{"formula": "tetragonal CoNi2Al2(001) surface", "sg": "I4/mmm", "case": "7.2 Å thick layer", "xc": "LDA", "work function [eV]": 5.10}
{"formula": "Sc4AgCu2Ga", "sg": "R-3m", "case": "(10-10) surface, 6.7 Å film", "xc": "N12", "work function [eV]": 3.04}
{"formula": "Co2PdNi4", "sg": "R-3m", "case": "(11-20) surface, 6.3 Å film", "xc": "r2SCAN", "work function [eV]": 4.43}
{"formula": "LaTaGe", "sg": "P4/nmm", "case": "(100) surface, 10.1 Å film", "xc": "HSEsol", "work function [eV]": 3.31}
{"formula": "Sc5SiSe4", "case": "(100) surface slab, approximately 9 Å thick, {310} in cubic notation, with sulfur replacing the outermost selenium", "xc": "HSE06", "remark": "doubtful", "work function [eV]": 2.85}
{"formula": "Sc4CN", "sg": "C2/m", "case": "(010) surface, 6.5 Å film", "xc": "PBEsol", "work function [eV]": 3.06}
{"formula": "monoclinic Ni4CuSn(100) surface", "sg": "C2/m", "case": "11.5 Å thick layer", "xc": "BEEF-vdW", "work function [eV]": 4.66}
{"formula": "copper metagermanate", "case": "freestanding sheet", "xc": "LDA", "remark": "doubtful", "work function [eV]": 6.63}
{"formula": "monoclinic Pt8PdAl2(001) surface", "sg": "C2/m", "case": "17.8 Å thick layer", "xc": "WC", "work function [eV]": 4.86}
{"formula": "tetragonal Mg4LaIr2(100) surface", "sg": "P42/mnm", "case": "12.6 Å thick layer", "xc": "vdW-DF-C09", "work function [eV]": 3.48}
{"formula": "hexagonal Mg3Ru2PtSn3(10-10) surface", "sg": "P-62m", "case": "6.5 Å thick layer", "xc": "r²SCAN+SOC", "work function [eV]": 4.35}
{"formula": "tetragonal CaMgCu(100) surface", "sg": "P4/nmm", "case": "8.5 Å thick layer", "xc": "r2SCAN", "work function [eV]": 3.25}
{"formula": "tetragonal TaRhNiZn(100) surface", "sg": "I-4m2", "case": "7.7 Å thick layer", "xc": "HISS", "work function [eV]": 4.64}
{"formula": "orthorhombic Nb5Ru6Pd(001) surface", "sg": "Immm", "case": "19.1 Å thick layer", "xc": "HSE06", "work function [eV]": 4.63}
{"formula": "tetragonal MoNi4(101) surface", "sg": "I4/m", "case": "6.0 Å thick layer", "xc": "r2SCAN", "work function [eV]": 4.79}
{"formula": "MgAl2B6", "case": "(10-10) surface slab, ~14 Å thick ({11-20} of the parent hexagonal lattice)", "xc": "LDA", "remark": "doubtful", "work function [eV]": 5.24}
{"formula": "orthorhombic Hf4CN(010) surface", "sg": "Cmmm", "case": "7.5 Å thick layer", "xc": "r2SCAN", "work function [eV]": 3.49}
{"formula": "Ir2NiO6", "sg": "P42/mnm", "case": "(001) surface, 4.6 Å film", "xc": "LDA", "remark": "doubtful", "work function [eV]": 5.21}
{"formula": "tetragonal ordered W0.5Mo0.5Si(110) surface", "sg": "P4mm", "case": "13.4 Å thick layer", "xc": "r²SCAN+SOC", "work function [eV]": 4.48}
{"formula": "hexagonal BaPdP(11-20) surface", "sg": "P63/mmc", "case": "4.2 Å thick layer", "xc": "r²SCAN+SOC", "work function [eV]": 2.68}
{"formula": "tetragonal BaMg2Ge2(100) surface", "sg": "I4/mmm", "case": "9.2 Å thick layer", "xc": "LDA", "work function [eV]": 2.75}
{"formula": "Cd2OSe", "sg": "Pnma", "case": "(100) surface, 9.0 Å film", "xc": "PBEsol", "work function [eV]": 4.80}
{"formula": "orthorhombic IrGe4(001) surface", "sg": "Ccce", "case": "5.7 Å thick layer", "xc": "optB88-vdW", "work function [eV]": 4.27}
{"formula": "Ti3In", "case": "(10-10) surface slab, thickness ≈ 10 Å, Sn substituted for the outermost In", "xc": "PBEsol", "work function [eV]": 4.35}
{"formula": "monoclinic MnAlTe4", "sg": "P2/m", "case": "freestanding sheet, 2 ML", "xc": "mBEEF", "work function [eV]": 5.51}
{"formula": "tetragonal Ni3AuZn2(110) surface", "sg": "P4/mmm", "case": "5.9 Å thick layer", "xc": "optPBE-vdW", "work function [eV]": 5.07}
{"formula": "Ni8Ga2Sb", "case": "(001) surface slab, ~11 Å thick, indexed on the ordered crystal's axes, outermost Ni replaced by Pt", "xc": "r2SCAN", "work function [eV]": 4.88}
{"formula": "tetragonal LaNiCuAl2(100) surface", "sg": "P4/nmm", "case": "6.3 Å thick layer", "xc": "HSE06", "work function [eV]": 3.53}
{"formula": "monoclinic SrAu3Sn2(110) surface", "sg": "C2/m", "case": "9.2 Å thick layer", "xc": "HISS", "work function [eV]": 3.66}
{"formula": "Sc4Zr", "sg": "I4/m", "case": "(110) surface, 15.2 Å film", "xc": "HSE06", "work function [eV]": 2.97}
{"formula": "monoclinic AlB7N4P4", "sg": "Cm", "case": "freestanding sheet, 2 ML", "xc": "r²SCAN+D3(BJ)", "remark": "doubtful: the k-mesh, or the interpolation on it, may be too coarse", "work function [eV]": 5.22}
{"formula": "tetragonal Ta3Mo5(100) surface", "sg": "I4mm", "case": "9.0 Å thick layer", "xc": "r2SCAN", "work function [eV]": 4.58}